{"compound": "wurtzite GaN", "system": "gallium-site lithium (LiGa), charge 0, spin 1, about Cs symmetry, nucleus: Ga with 4 N at 1.89 to 1.97 Å, 3.86 Å from the atom with the most spin, mean of 2 alike", "method": "r²SCAN on HSE06 geometries", "remark": "the isotropic part lacks core polarization; in a test radical the isotropic part was over 25% off the all-electron value", "isotropic ⁶⁹Ga hyperfine coupling a [MHz]": -10.4, "axial ⁶⁹Ga hyperfine coupling b (A∥ = a + 2b) [MHz]": 0.27}
{"compound": "InGaZnO4", "space_group": "P2/m", "system": "vacant zinc site paired with indium-site tungsten (VZn–WIn), Ga and Zn ordered in rows, charge +2, spin 1/2, on the In site with 6 O at a mean 2.19 Å, about C1 symmetry, nucleus: Ga with 4 O at 1.85 to 1.88 Å, 2.54 Å from the atom with the most spin", "method": "PBEsol on HSE06 geometries", "remark": "not fully relaxed; the isotropic part lacks core polarization", "isotropic ⁶⁹Ga hyperfine coupling a [MHz]": -35.9, "axial ⁶⁹Ga hyperfine coupling b (A∥ = a + 2b) [MHz]": 0.52}